Calculated properties

- amorphous InGaZnO4 (cooled at 3 K/ps), In atom (bonded to 6 O at 2.12 to 2.30 Å), defect-free, quenched sample 5: r2SCAN with semicore states (remark: such values missed their lab check, which had only other elements; a learned potential made the glass) ¹¹⁵In quadrupolar coupling constant C_Q 121 MHz